Calculated properties

According to DFT-PBEsol, N<sub>16</sub>O<sub>9</sub>WZr<sub>15</sub> [No. 146] has a K<sub>0</sub> of 203 GPa. At the DFT-r2SCAN level, Be4TeSe3 [Pmn21] shows a r2SCAN electronic dielectric constant of 5.94.